With DFT-r2SCAN, we obtain for UHfC₂ in R3̄m a calculated bandgap of 0.00 eV.

Calculations on Li4La3Ag4As6 in Cm with DFT-r2SCAN yield a calculated bandgap of 0.00 eV.

Calculations on KTa₁₄Si₁₄N₃₅ in P6̄ with r²SCAN+rVV10 yield a calculated bandgap of 0.00 eV.

Calculations on Ba₂₅SnF₅₄ in P1 with DFT-r2SCAN yield a calculated bandgap of 5.38 eV.

With DFT-HSE06, we obtain for CsNaLa₂Th₅Sb₈ in P2/m a calculated bandgap of 0.00 eV.

With DFT-HSE06, we obtain for Sr₄SnTeSe in I2₁2₁2₁ a calculated bandgap of 1.11 eV.

With G0W0 with spin-orbit coupling, we obtain for RbLiO in P4/nmm a calculated bandgap of 4.12 eV.

With DFT-r2SCAN, we obtain for Th₄RhSn₄ in P4̄3m a calculated bandgap of 0.00 eV.

With DFT-r2SCAN, we obtain for TaWPt₂ in I4̄m2 a calculated bandgap of 0.00 eV.

With DFT-r2SCAN, we obtain for Ta₄Mo₃PtC₆ in P6̄m2 a calculated bandgap of 0.00 eV.

With DFT-HSE06, we obtain for RbAcTa2O7 in P4/mmm a calculated bandgap of 3.93 eV.

With r²SCAN+rVV10, we obtain for Cs₃BiSe₃ in P2₁3 a calculated bandgap of 2.32 eV.

With r²SCAN+rVV10, we obtain for Cs₂LiCuMg₂Te₄ in C222 a calculated bandgap of 2.38 eV.

Calculations on GdAl₂₂O₃₄ in P1̄ with DFT-r2SCAN yield a calculated bandgap of 0.31 eV.

Calculations on Ag₃₅Se in P6̄m2 with DFT-r2SCAN yield a calculated bandgap of 0.00 eV.

Calculations on Li2LuYO4 in I-4m2 with PBE0 yield a calculated bandgap of 6.53 eV.

With HSE06+D3, we obtain for C in Immm a calculated bandgap of 1.40 eV. In the lab, C (phase not stated) shows a band gap of 5.5 eV (indirect).

Calculations on Sr8CuCoFe6O24 in Pm-3m with DFT-r2SCAN yield a calculated bandgap of 0.00 eV.

Calculations on MgAg7BeIn23As16Se16 in P1 with HSEsol yield a calculated bandgap of 0.55 eV.

Calculations on 2H-molybdenum ditelluride in P6₃/mmc with G0W0 with spin-orbit coupling yield a calculated bandgap of 1.07 eV. When MoTe2 (P63/mmc) is measured, the band gap is 1.04 eV (unstrained, layered flake in photodetector).

With HSE06+D3, we obtain for HgCdGeS₄ in I4̄ a calculated bandgap of 2.70 eV.

With DFT-HSE06, we obtain for CuGaSnSeS₃ in Pc a calculated bandgap of 2.05 eV.

With DFT-HSE06, we obtain for Rb₁₇Na₆InAl₈F₄₈ in Fm3̄m a calculated bandgap of 4.92 eV.

With GW (G₀W₀@r²SCAN), we obtain for MgZnSi₂N₄ in Pc (start: r²SCAN) a calculated bandgap of 5.50 eV.

Calculations on Pd₆AsS in C2 with DFT-HSE06 yield a calculated bandgap of 0.00 eV.

With r²SCAN+U, we obtain for MoTeO₆ in P2₁/c a calculated bandgap of 2.12 eV.

Calculations on Cs₂Zr₉Ru₁₂Al₅As₂ in P4̄m2 with DFT-r2SCAN yield a calculated bandgap of 0.00 eV.

Calculations on vanadium dioxide in Pbca with DFT-HSE06 yield a calculated bandgap of 1.72 eV. In the lab, VO2 (monoclinic) shows a band gap of 0.6 eV (semiconducting phase, approximate value).

Calculations on Na₃V₅O₁₄ in P31m with DFT-HSE06 yield a calculated bandgap of 3.64 eV.

With DFT-r2SCAN, we obtain for YNi₄Ge in P6₂22 a calculated bandgap of 0.00 eV.

Calculations on GaBAs₂ in Pna2₁ with DFT-HSE06 yield a calculated bandgap of 1.48 eV.

With r²SCAN+rVV10, we obtain for PbAu7TcSb7F48 in P1 a calculated bandgap of 1.45 eV.